| Crystal | Space group | Case | Functional | Remark | Result |
|---|---|---|---|---|---|
| luberoite (Pt5Se4) | - | (001) plane strained biaxially by -4.5%, remaining dimensions unchanged | r²SCAN | - | mean distance to the nearest neighbour 2.383 Å; shortest distance from Pt to its first shell of neighbours 2.375 Å; longest distance from Pt to its first shell of neighbours 2.640 Å |
| W4PI | P4mm | - | rev-vdW-DF2 | doubtful | mean distance to the nearest neighbour 2.706 Å; lattice constant c 10.56 Å |